Calculated properties

Calculations on a short-circuited V(111)/ZrO2(111)/V(111) capacitor with the film in the ferroelectric Pca2_1 phase (6 cation planes thick, bcc V strained to fit the film, abrupt single-domain model, polarization counted from cubic fluorite, at the interface that the polarization points toward) with r2SCAN+rVV10 (remark: not checked against measurements; an electrode reconstructed) yield a N_contacts/A for O(film)–V(electrode) of 10.9 per nm², a shortest distance from a film oxygen atom to an electrode vanadium atom of 1.88 Å, an avg. contact length, film O to electrode V of 1.99 Å, a N_contacts/A for Zr(film)–V(electrode) of 39.4 per nm², a shortest distance from a film zirconium atom to an electrode vanadium atom of 2.77 Å and an avg. contact length, film Zr to electrode V of 3.41 Å.